Calculations on the gas-phase dissociative ionization e⁻ + MoCl3(OiPr) → MoCl3⁺ + OiPr + 2 e⁻ with ωB97M-V//ωB97X-D3(BJ) (remark: not checked against measurements) yield an Eth (thermochemical, 0 K) of 12.45 eV.

With B2GP-PLYP-D3(BJ)//ωB97X-D3(BJ), we obtain for the gas-phase dissociative electron attachment e⁻ + ZnMeF → ZnF + CH3⁻ (remark: not checked against measurements) an Eth (thermochemical, 0 K) of 3.23 eV.

With PBE0-D3(BJ)//ωB97X-D3(BJ), we obtain for the gas-phase dissociative ionization e⁻ + SnF4(NMe3) → SnF3(NMe3) + F⁺ + 2 e⁻ (remark: not checked against measurements) an Eth (thermochemical, 0 K) of 22.07 eV.

With CCSD(T)//ωB97X-D3(BJ), we obtain for the gas-phase dissociative electron attachment e⁻ + ZnH(NEt2) → Zn(NEt2) + H⁻ (remark: not checked against measurements) an Eth (thermochemical, 0 K) of 2.81 eV.

Calculations on gas-phase NH2⁺ formation via e⁻ + La(NH2)2 → La(NH2) + NH2⁺ + 2e⁻ with r2SCAN-D4//ωB97X-D3(BJ) (remark: not checked against measurements) yield an Eth (thermochemical, 0 K) of 14.80 eV.

Calculations on electron-impact dissociative attachment of IrH2Cl gas forming IrHCl and H⁻ with r2SCAN-D4//ωB97X-D3(BJ) (remark: not checked against measurements) yield an Eth (thermochemical, 0 K) of 2.50 eV.

With ωB97M-V//ωB97X-D3(BJ), we obtain for the gas-phase dissociative ionization e⁻ + BH3 → BH2 + H⁺ + 2 e⁻ (remark: not checked against measurements) an Eth (thermochemical, 0 K) of 17.98 eV.

Calculations on the gas-phase dissociative electron attachment e⁻ + CoMe2 → CoMe + CH3⁻ with CCSD(T)//ωB97X-D3(BJ) (remark: not checked against measurements; spin-contaminated) yield an Eth (thermochemical, 0 K) of 2.19 eV.

Calculations on the gas-phase dissociative ionization e⁻ + SiEt2Cl2 → SiEt2Cl + Cl⁺ + 2 e⁻ with ωB97M-V//ωB97X-D3(BJ) (remark: not checked against measurements) yield an Eth (thermochemical, 0 K) of 18.04 eV.

Calculations on the appearance of I⁺ from gaseous SnClI3 under electron impact (co-products: SnClI2 + 2 e⁻) with CCSD(T)//ωB97X-D3(BJ) (remark: not checked against measurements) yield an Eth (thermochemical, 0 K) of 12.55 eV.

With r2SCAN-D4//ωB97X-D3(BJ), we obtain for the gas-phase ion-pair formation e⁻ + Ta(CH2Ph)Cl4 → TaCl4⁻ + CH2Ph⁺ + e⁻ (remark: not checked against measurements; a ground state's spin is unsure) an Eth (thermochemical, 0 K) of 7.54 eV.

Calculations on the gas-phase dissociative electron attachment e⁻ + MoCl4(PMe3)2 → MoCl3(PMe3)2 + Cl⁻ with ωB97M-V//ωB97X-D3(BJ) (remark: not checked against measurements) yield an Eth (thermochemical, 0 K) of -0.44 eV.

Calculations on the appearance of H⁺ from gaseous SnH2(OH2) under electron impact (co-products: SnH(OH2) + 2 e⁻) with r2SCAN-D4//ωB97X-D3(BJ) (remark: not checked against measurements) yield an Eth (thermochemical, 0 K) of 16.29 eV.

Calculations on the gas-phase dissociative ionization e⁻ + Si(tBu)Cl2 → Si(tBu)Cl + Cl⁺ + 2 e⁻ with B2GP-PLYP-D3(BJ)//ωB97X-D3(BJ) (remark: not checked against measurements) yield an Eth (thermochemical, 0 K) of 16.34 eV.

Calculations on the gas-phase ion-pair formation e⁻ + WCp(NO) → WCp⁺ + NO⁻ + e⁻ with ωB97M-V//ωB97X-D3(BJ) (remark: not checked against measurements; a ground state's spin is unsure; spin-contaminated) yield an Eth (thermochemical, 0 K) of 9.74 eV.

Calculations on dissociative attachment of a free electron to an isolated AuI molecule producing Au and I⁻ with PBE0-D3(BJ)//ωB97X-D3(BJ) (remark: not checked against measurements) yield an Eth (thermochemical, 0 K) of -0.63 eV.

Calculations on the reaction IrH2F(g) + e⁻ → IrHF⁺(g) + H(g) + 2e⁻ with CCSD(T)//ωB97X-D3(BJ) (remark: not checked against measurements) yield an Eth (thermochemical, 0 K) of 12.60 eV.

With CCSD(T)//ωB97X-D3(BJ), we obtain for the reaction WF5(g) + e⁻ → WF4⁺(g) + F(g) + 2e⁻ (remark: not checked against measurements) an Eth (thermochemical, 0 K) of 13.64 eV.

Calculations on the gas-phase dissociative electron attachment e⁻ + Ge(O)Me → GeO⁻ + CH3 with B2GP-PLYP-D3(BJ)//ωB97X-D3(BJ) (remark: not checked against measurements) yield an Eth (thermochemical, 0 K) of 0.23 eV.

Calculations on the appearance of Cl⁺ from gaseous RhCl2(OH) under electron impact (co-products: RhCl(OH) + 2 e⁻) with PBE0-D3(BJ)//ωB97X-D3(BJ) (remark: not checked against measurements; a ground state's spin is unsure) yield an Eth (thermochemical, 0 K) of 15.32 eV.

Calculations on electron-impact dissociative attachment of OsI3 gas forming OsI2 and I⁻ with ωB97M-V//ωB97X-D3(BJ) (remark: not checked against measurements) yield an Eth (thermochemical, 0 K) of -1.14 eV.

Calculations on the gas-phase dissociative electron attachment e⁻ + InMe2(OAc) → InMe2 + OAc⁻ with PBE0-D3(BJ)//ωB97X-D3(BJ) (remark: not checked against measurements) yield an Eth (thermochemical, 0 K) of 1.32 eV.

With B2GP-PLYP-D3(BJ)//ωB97X-D3(BJ), we obtain for the gas-phase dissociative electron attachment e⁻ + B(OiPr) → B⁻ + OiPr (remark: not checked against measurements) an Eth (thermochemical, 0 K) of 6.10 eV.

Calculations on the gas-phase dissociative ionization e⁻ + SnClI → SnCl⁺ + I + 2 e⁻ with r2SCAN-D4//ωB97X-D3(BJ) (remark: not checked against measurements) yield an Eth (thermochemical, 0 K) of 10.00 eV.

With ωB97M-V//ωB97X-D3(BJ), we obtain for the gas-phase dissociative electron attachment e⁻ + MgH(NHMe) → MgH⁻ + NHMe (remark: not checked against measurements) an Eth (thermochemical, 0 K) of 2.41 eV.

Calculations on the gas-phase dissociative electron attachment e⁻ + Hthd → thd + H⁻ (parent molecule: 2,2,6,6-tetramethyl-3,5-heptanedione (enol), thd: the neutral radical of the 2,2,6,6-tetramethyl-3,5-heptanedionato ligand) with PBE0-D3(BJ)//ωB97X-D3(BJ) (remark: not checked against measurements) yield an Eth (thermochemical, 0 K) of 3.52 eV.

With PBE0-D3(BJ)//ωB97X-D3(BJ), we obtain for the gas-phase dissociative ionization e⁻ + Hf(NEt2)4 → Hf(NEt2)3⁺ (rearranged) + NEt2 + 2 e⁻ (remark: not checked against measurements) an Eth (thermochemical, 0 K) of 8.52 eV.

With r2SCAN-D4//ωB97X-D3(BJ), we obtain for the gas-phase dissociative ionization e⁻ + OSiMe3 → Si(O)Me2⁺ + CH3 + 2 e⁻ (parent molecule: trimethylsiloxyl radical) (remark: not checked against measurements) an Eth (thermochemical, 0 K) of 10.32 eV.

With ωB97M-V//ωB97X-D3(BJ), we obtain for the gas-phase dissociative ionization e⁻ + MoO2Cl2(OH2) → MoO2Cl2 + H2O⁺ + 2 e⁻ (remark: not checked against measurements) an Eth (thermochemical, 0 K) of 12.83 eV.

Calculations on the gas-phase ion-pair formation e⁻ + 4-FC6H4NH2 → C6H4F⁺ (SMILES Fc1cc[c]cc1) + NH2⁻ + e⁻ (parent molecule: 4-fluoroaniline) with r2SCAN-D4//ωB97X-D3(BJ) (remark: not checked against measurements) yield an Eth (thermochemical, 0 K) of 12.22 eV.

With r2SCAN-D4//ωB97X-D3(BJ), we obtain for the gas-phase dissociative electron attachment e⁻ + Si(tBu)F3 → SiF3 + tBu⁻ (remark: not checked against measurements) an Eth (thermochemical, 0 K) of 3.76 eV.

Calculations on electron-impact ion-pair formation from gas-phase TeHI giving TeH⁺ and I⁻ with CCSD(T)//ωB97X-D3(BJ) (remark: not checked against measurements) yield an Eth (thermochemical, 0 K) of 7.57 eV.